DFT results

With PBEsol, we obtain for MnPt2 (space group C2/m) a volume of 14.3 Å³/atom. Calculations on IF₅ (space group Cmc2₁, orthorhombic) (under biaxial strain of +2% in the (001) plane) with HSE06+D3 yield a calculated band gap of 6.56 eV.